First-principles data

compound  space group  system  method  enthalpy of formation [eV/atom]
Ni4AlPSe4  P3m1, No. 156  -  r2SCAN+rVV10  -0.50
LaY4BiO10  P21/c, No. 14  non-spin-polarized  r2SCAN+rVV10  -3.29